DFT results

## AuSbSSe (R3m)
MACE-MPA-0 (machine-learned potential) results
minimum optical phonon frequency ω_min at the Γ point (imaginary modes negative): 26.75 cm^-1